Calculated properties

According to PET-OMAD-S (machine-learned potential), ordered Hf₀.₂₅Zr₀.₇₅P (No. 187) has a bulk modulus of 139 GPa. At the PBEsol level, Sc₃Pt₂Ag (No. 123) shows a bulk modulus of 123 GPa. At the Stillinger-Weber (force field) level, Cd₃Hg₂ZnTe₆ (No. 156) shows a bulk modulus of 45 GPa. At the r2SCAN level, HfZrNiCo (No. 216) (remark: doubtful: a missing or small moment may come from starting with too little spin, or none) shows a bulk modulus of 161 GPa. At the r2SCAN level, CsScS₂ (No. 194) (same cell size and shape as CsTmS₂) shows a bulk modulus of 33 GPa. At the r2SCAN level, Hf₈Si (No. 139) shows a bulk modulus of 110 GPa. At the MACE-MPA-0 (machine-learned potential) level, LaAlB2O6 (R-3) shows a bulk modulus of 151 GPa. At the PBEsol level, Pb3SnTe4 (Cmmm) shows a bulk modulus of 45 GPa. According to PBEsol, MgPd₅Sn (No. 123) has a bulk modulus of 143 GPa. At the r2SCAN level, Zr₂V₄TaMoGe₄ (No. 107) shows a bulk modulus of 180 GPa. According to MACE-MPA-0 (machine-learned potential), La₂ZnPtO₆ (No. 14) has a bulk modulus of 140 GPa. According to MACE-MPA-0 (machine-learned potential), ordered Ba₀.₂₅Ca₀.₇₅O (No. 65) has a bulk modulus of 88 GPa. According to PET-MAD-S 1.6 (machine-learned potential), Ba₂GaTaO₆ (No. 225) has a bulk modulus of 165 GPa. At the rVV10 level, CdPb₂Br₆ (No. 166) shows a bulk modulus of 20 GPa. According to PET-OMAD-S (machine-learned potential), TaRh₄Al₅ (No. 123) has a bulk modulus of 184 GPa. At the r2SCAN level, Ti₂CdBr₄ (No. 12) shows a bulk modulus of 15 GPa. According to SevenNet-l3i5 (machine-learned potential), Ac₂SeTeH₂ (No. 164) (same cell size and shape as Ac₂SeTeF₂) has a bulk modulus of 39 GPa. At the PET-MAD-S 1.6 (machine-learned potential) level, Ir3RhAl4 (P2/m) shows a bulk modulus of 196 GPa. According to rVV10, SrVMnP₂ (No. 119) (remark: doubtful) has a bulk modulus of 64 GPa. According to PBEsol, Nb₂Rh₂TlSb (No. 122) has a bulk modulus of 169 GPa. At the PBEsol level, Ti₂PtPdGa₂ (No. 187) shows a bulk modulus of 170 GPa. At the PET-OMat-S (machine-learned potential) level, Ru₃Ni₂Al₅ (No. 10) shows a bulk modulus of 178 GPa. At the HSE06 level, Mo₃Fe (No. 223) shows a bulk modulus of 244 GPa. According to PET-OMat-S (machine-learned potential), Ba4CaTe5 (R-3m) has a bulk modulus of 29 GPa.